Within rVV10, CH₃N₃O₂Se (space group P1̄) (at 4 gigapascals) is found to have a lowest optical phonon at the zone centre (negative if imaginary) of 54.70 cm⁻¹.
VIrCoNi (space group Pmmm) was studied in MACE-MPA-0 (machine-learned potential), where its lowest optical phonon at the zone centre (negative if imaginary) equals 154.6 cm⁻¹.
TlRbLi₂Te₂ (space group P4mm) was studied in DFT-PBEsol, where its lowest optical phonon at the zone centre (negative if imaginary) equals 34.20 cm⁻¹, its mean electronic relative permittivity equals 7.699 and its long-wavelength refractive index (mean over directions) equals 2.775.
Experimentally, MgP2O6 (amorphous) has a refractive index of 1.4974 (at 546.06 nm, melt-quenched glass). Within DFT-PBEsol, magnesium metaphosphate (space group P3̄1m) is found to have a lowest optical phonon at the zone centre (negative if imaginary) of 282.6 cm⁻¹, a mean electronic relative permittivity of 3.205, a long-wavelength refractive index (mean over directions) of 1.790 and a birefringence (extraordinary less ordinary index) of -0.148.
Pt₂Mg₃ (space group P3̄m1) was studied in DFT-PBEsol, where its lowest optical phonon at the zone centre (negative if imaginary) equals 88.72 cm⁻¹.
Within rev-vdW-DF2, LaFAt₂ (space group R3m) is found to have a lowest optical phonon at the zone centre (negative if imaginary) of 49.39 cm⁻¹.
V2GaSi (space group P63/mmc) was studied in DFT-HSE06, where its lowest optical phonon at the zone centre (negative if imaginary) equals 107.2 cm⁻¹.
Within MACE-MPA-0 (machine-learned potential), Li₈SnSiO₈ (space group Amm2) is found to have a lowest optical phonon at the zone centre (negative if imaginary) of 109.8 cm⁻¹.
Ba₄Zn₆TlInSn₈ (space group I4̄2m) was studied in PET-OMat-S (machine-learned potential), where its lowest optical phonon at the zone centre (negative if imaginary) equals 38.18 cm⁻¹.
Within optB86b-vdW, La₂AgSi (space group Fm3̄m) is found to have a lowest optical phonon at the zone centre (negative if imaginary) of 79.37 cm⁻¹.
Within SevenNet-l3i5 (machine-learned potential), LuInCr₂O₈ (space group P3̄m1) is found to have a lowest optical phonon at the zone centre (negative if imaginary) of -50.03 cm⁻¹.
Within PET-OMat-S (machine-learned potential), Mg₂Au₂Ga (space group Immm) is found to have a lowest optical phonon at the zone centre (negative if imaginary) of 13.41 cm⁻¹.
Mo₃Ru₂Cu₃ (space group R32) was studied in DFT-PBEsol, where its lowest optical phonon at the zone centre (negative if imaginary) equals 98.64 cm⁻¹.
Within SevenNet-l3i5 (machine-learned potential), Fe₆N (space group P3̄1m) is found to have a lowest optical phonon at the zone centre (negative if imaginary) of 110.8 cm⁻¹.
MgAuSb (space group F4̄3m) was studied in PET-OMAD-S (machine-learned potential), where its lowest optical phonon at the zone centre (negative if imaginary) equals 119.9 cm⁻¹.
Ba₂TaO₄ (space group I4/mmm) was studied in DFT-HSE06, where its lowest optical phonon at the zone centre (negative if imaginary) equals 93.12 cm⁻¹.
Sc₂Ni₂Zn (space group Immm) was studied in PET-OMat-S (machine-learned potential), where its lowest optical phonon at the zone centre (negative if imaginary) equals 107.3 cm⁻¹.
When unstrained BaTiO3 (P4mm) is measured, the electronic permittivity is 5.76 (approximate, square of visible refractive index 2.4) and the refractive index is 2.365 (at 546 nm). Within DFT-PBEsol, tetragonal barium titanate (uniaxial strain ∥ [110]: -2.4%) is found to have a lowest optical phonon at the zone centre (negative if imaginary) of 92.01 cm⁻¹, a mean electronic relative permittivity of 6.149 and a long-wavelength refractive index (mean over directions) of 2.480.
A sheet of CdSnSeTe (+2% biaxial strain in its plane) was studied in PET-OMat-S (machine-learned potential), where its lowest optical phonon at the zone centre (negative if imaginary) equals 22.58 cm⁻¹.
Ni₂CoCuIn₂ (space group P3m1) was studied in MACE-MPA-0 (machine-learned potential), where its lowest optical phonon at the zone centre (negative if imaginary) equals 91.17 cm⁻¹.
Within DFT-PBEsol, Nb₂CrMn (space group Fm3̄m) is found to have a lowest optical phonon at the zone centre (negative if imaginary) of 238.1 cm⁻¹.
C₂₀H₁₀N₂ (space group P1̄) (at 3 gigapascals) was studied in PET-OMAD-S+D3(BJ) (machine-learned potential), where its lowest optical phonon at the zone centre (negative if imaginary) equals 57.75 cm⁻¹.
K₂CaI₄ (space group I4/mmm) was studied in DFT (LDA), where its lowest optical phonon at the zone centre (negative if imaginary) equals -35.01 cm⁻¹.
Within DFT (LDA), KGaOSe (space group Pmm2) is found to have a lowest optical phonon at the zone centre (negative if imaginary) of 58.92 cm⁻¹.
NiAgCu₆ (space group P2/m) was studied in EAM (force field), where its lowest optical phonon at the zone centre (negative if imaginary) equals 19.95 cm⁻¹.
Within PET-OMat-S (machine-learned potential), Ti₄TaCrB₄ (space group P3m1) is found to have a lowest optical phonon at the zone centre (negative if imaginary) of -56.34 cm⁻¹.
K₂TeCl₄I₂ (space group I4/m) was studied in PET-OMat-S (machine-learned potential), where its lowest optical phonon at the zone centre (negative if imaginary) equals 12.91 cm⁻¹.
Within AM05, TlLiZnS2 (space group I-4m2) is found to have a lowest optical phonon at the zone centre (negative if imaginary) of 30.34 cm⁻¹.
Within DFT-r2SCAN, Sc₅Co₄Pb (space group P4/mmm) (remark: doubtful) is found to have a lowest optical phonon at the zone centre (negative if imaginary) of 44.49 cm⁻¹.
NbPt₂Ni (space group I4/mmm) was studied in HISS, where its lowest optical phonon at the zone centre (negative if imaginary) equals 124.2 cm⁻¹.
Co3AlNi4 (space group P2/m) was studied in EAM (force field), where its lowest optical phonon at the zone centre (negative if imaginary) equals 124.8 cm⁻¹.
Cu₂Ge₃Se₅ (space group R3̄m) was studied in PET-MAD-S 1.6 (machine-learned potential), where its lowest optical phonon at the zone centre (negative if imaginary) equals -87.39 cm⁻¹.